| compound | space group | theory | remark | result |
|---|---|---|---|---|
| AlGaPd | F4̄3m | DFT (LDA) | - | calculated band gap Eg 0.00 eV |
| AgCuV₁₀ | C2/m | r2SCAN+SOC | - | density of states within about 0.4 eV of the Fermi energy 1.038 states/eV per atom |
| PbClI | P3m1 | DFT (LDA) | without LO-TO splitting | top zone-centre optical mode 155 cm-1 |
| Zr₃LuN₄ | Pm3̄m | DFT (r2SCAN) | - | density of states within about 0.2 eV of the Fermi energy 0.274 states/eV per atom; G_Hill 169.8 GPa; modulus of elasticity (Hill average) 413.9 GPa; c11 519.6 GPa; c12 108.4 GPa; c44 149.4 GPa |